Computed values

PBEsol predicts that WTiV2O8 (Cm) has a formation energy from the elements of -2.50 eV per atom.
PBEsol predicts that Mn2Co3Ga (P-3m1) has a net magnetic moment μ of 1.33 Bohr magnetons per atom.
HSEsol predicts that LiCd2GaS4 (I-4) (+4.5% biaxial strain in the (001) plane) has a calculated E_g (direct) of 2.507 eV.
evGW0@r2SCAN predicts that Rb2TeBr2Cl2I2 (C2/m) (under uniaxial strain of -1.5% in the [010] direction) has a calculated E_g (direct) of 3.904 eV.
r2SCAN gives MnFe6Ge (P-6m2) (under uniaxial strain of +3.6% in the [11-20] direction) a calculated band gap of 0.00 eV.
sX-LDA predicts that LaLuS3 (Pnma) has a calculated band gap of 2.95 eV.
MACE-MPA-0+D3(BJ) (machine-learned potential) predicts that Al6MoO12 (R-3) has a Hill shear modulus of 106.4 GPa, a Hill Young's modulus E_H of 275.3 GPa, a c11 of 360.1 GPa, a c12 of 136.1 GPa, a c13 of 167.2 GPa and a c33 of 334.9 GPa.
TM predicts that CsAgC2 (P42/mmc) has a volume per atom of 28.7 Å³ per atom.
r2SCAN gives ordered Mg0.5Hg0.5Se (R3m) a cell length a of 4.303 Å, a lattice parameter c of 20.86 Å, a density of 5.702 g/cm^3 and a nearest-neighbor distance averaged over all atoms of 2.603 Å.
LDA predicts that SrPtGa2Si (I4mm) (at 7.5 GPa) has a density of states within about 0.2 eV of the Fermi energy of 0.379 states/eV per atom.
PBEsol predicts that BaNbO3 (Pm-3m) (at 12 GPa) has a density of states within about 0.2 eV of the Fermi energy of 0.224 states/eV per atom, a Hill shear modulus of 115.6 GPa, a Hill Young's modulus E_H of 298.7 GPa, a c11 of 463.9 GPa, a c12 of 127.5 GPa and a c44 of 89.54 GPa.
PET-OMat-S (machine-learned potential) gives Sr2Ca4SeTe5 (C2/m) (under uniaxial strain of +2% in the [010] direction) a volume per atom of 33.7 Å³ per atom.